[r2SCAN+rVV10] K4Cr4Te7Se (P3m1) (remark: the magnetic order is undecided): magnetization M = 0.00 μB per atom
[HSE06 with spin-orbit coupling] trigonal AgBiI (silver bismuth iodide) (P-3m1): theoretical energy band gap = 0.00 eV
[r2SCAN meta-GGA] tetragonal MnGeO4 (I41md): max. AM spin splitting = 0.38 eV, mean altermagnetic band splitting = 0.080 eV, E(lowest non-altermagnetic order) − E(lowest altermagnetic order) = 0.0 meV per magnetic atom
[r2SCAN+U] monoclinic CuSc2GaO6 (copper scandium gallium oxide) (C2/m): crystal density = 4.92 g/cm³
[r2SCAN+rVV10] triclinic CoNi2Zn2P2S2 (P1): formation energy = -0.64 eV atom⁻¹
[r2SCAN+rVV10] monoclinic HfSnWSe6 (hafnium tin tungsten selenide) (P21/m): formation energy = -0.76 eV atom⁻¹
[r2SCAN meta-GGA] cubic intermetallic Co2FeGa(111) slab (Fm-3m): surface energy per unit area = 2.56 J/m2
[r2SCAN meta-GGA] hexagonal CoMoN2 (cobalt molybdenum nitride) (P63/mmc): K0 = 277 GPa
[HSE06 hybrid DFT] monoclinic LiAgFeNbO5 (C2): theoretical energy band gap = 3.06 eV
[HSE06 hybrid DFT] Ag5H2F12 (P21/c): theoretical smallest direct band-gap energy Eg,dir = 2.45 eV
[r2SCAN meta-GGA] ScIrSb (F-43m): K0 = 136 GPa
[r2SCAN+rVV10] trigonal RhSiSe3Cl (P3m1): formation energy = -0.58 eV atom⁻¹